According to r²SCAN, the Zn₂CdMg₂Se₅ (1 0 0) surface (space group No. 119) (4.1 Å film) has a surface energy of 0.38 J/m2.
At the HSE06 level, the RhTiAs (101̄0) surface (space group No. 189) (5.6 Å film) shows a density of states within about 0.2 eV of the Fermi level of 0.807 states/eV per atom.
According to r²SCAN, the Sn₃NiPd₂La₃ (101̄0) surface (space group No. 189) (6.6 Å film) has a density of states within about 0.2 eV of the Fermi level of 0.739 states/eV per atom.
At the LDA level, Y2MnAsO8 (space group I-4m2) (remark: doubtful: it includes the strain energy of another functional's geometry) shows a formation energy of -2.65 eV/atom.
According to PBEsol+DMFT, Ni₃Sb (space group No. 223) has a largest lasting moment of a d shell in the paramagnet of 0.118 μB and a largest instantaneous moment of a d shell of 0.973 μB.
According to r²SCAN, the (11-20) surface of La2AgSi3 (space group P-6m2) (4.2 Å film) has a surface energy of 1.09 J/m2.
At the PBEsol level, La₆Te₃SeS₂ (space group No. 12) (remark: without LO-TO splitting) shows a highest zone-center phonon frequency of 268 cm-1.
At the LDA level, Sr2HfSe4 (space group P21/m) (remark: doubtful: it includes the strain energy of another functional's geometry) shows a formation energy of -1.62 eV/atom.
Experiment gives RuO2 (P42/mnm) a = 4.492, c = 3.107 Å (rutile, Guinier X-ray diffraction) and a density of 6.97 g/cm³ (rutile). According to r²SCAN, RuO2 (space group P42/mnm) has a lattice constant a of 4.480 Å, a lattice constant c of 3.107 Å, a density of 7.088 g/cm³, a mean distance to the nearest neighbour of 1.935 Å and a mean distance from Ru to its 6 nearest neighbours of 1.967 Å.
At the HSE03+SOC level, the (100) surface of Nb2W2Mo3 (space group C2/m) (14.9 Å film) (remark: doubtful: it includes the strain energy of another functional's geometry) shows a surface energy of 3.39 J/m2.
At the PET-OMAD-S (machine-learned potential) level, Br_{S} (site 2 of 3) in Cu₃AsS₄ (space group No. 31) (1 in 16) shows a substitution energy of 0.08 eV.
At the r²SCAN+rVV10 level, W_{Sc} in Al₄Ta₂Sc (space group No. 139) (1 in 4) (remark: doubtful: it includes the strain energy of another functional's geometry) shows a substitution energy of 2.85 eV.
At the PBEsol level, B2 NiMn (space group Pm-3m) shows a density of states within about 0.4 eV of the Fermi level of 0.798 states/eV per atom, a spin polarisation near the Fermi level of -41.67 % and a largest spin moment on one atom of 3.432 μB.
According to LDA, a neutral Si-on-Zr antisite in ZrTi2SiO8 (space group Cmmm) (48-atom cell, from the pure elements) (remark: doubtful: it includes the strain energy of another functional's geometry) has a formation energy of 3.21 eV.
According to r²SCAN, Nb substituting for Ti (site 2 of 3) in Ti5Cu3 (space group P4/mmm) (1 in 20) has a density of states within about 0.4 eV of the Fermi level of 0.871 states/eV per atom.
At the DSH level, VCuAg₂Te₄ (space group No. 111) shows a computed band gap of 1.31 eV.
At the BEEF-vdW level, Ag_{Ir} in Ir₂Ti₃Si₃ (space group No. 63) (1 in 12) (remark: doubtful: it includes the strain energy of another functional's geometry) shows a substitution energy of 2.36 eV.
According to r²SCAN+D3(BJ)-ATM, Be substituting for Sn in ilmenite-type ZnSnO3 (space group R-3) (1 in 8) has a net spin moment of the cell of 2 μB and a largest spin moment on one atom of 0.321 μB.
At the PBEsol level, the (11-20) surface of RbCoBiCl6 (space group P312) (13.4 Å film) (remark: doubtful: the cell isn't fully relaxed) shows a net magnetic moment of 0.33 μB/atom.
According to HSE06, Sn₂CaO₅ (space group No. 63) has a lattice constant a of 3.932 Å, a lattice constant b of 10.76 Å and a lattice constant c of 10.72 Å.
According to HISS+SOC, Br_{Cl} in a sheet of SbSeCl (1 in 12) has a computed widest gap near the Fermi level of 2.027 eV and a computed gap between filled and empty levels of 2.027 eV.
At the HSE06 level, Zn_{Ga} (site 2 of 3) in Ga₄PtRh₃Sr₂ (space group No. 115) (1 in 16) shows a substitution energy of 0.47 eV.
According to HISS, the Ca₂PN₃ (0 0 1) surface (space group No. 64) (16.8 Å film) has a computed band gap of 3.97 eV.
According to r²SCAN, Ga_{In} (11-fold site) in In₄Ni₂Sc₃ (space group No. 174) (1 in 12) has a lattice constant a of 7.493 Å, a lattice constant c of 3.497 Å, a mean distance from the doped site to its 11 nearest neighbours of 3.060 Å and a change in volume per atom of -1.522 %.